Simulation summary

| compound | space group | theory | remark | result |
|---|---|---|---|---|
| MgY₂P₂Br₂ | R3m | DFT-LDA | - | E_f -1.40 eV/atom |
| Fe2CoNi | P4/mmm | GGA-PBE | doubtful | net magnetization 1.97 μB/atom |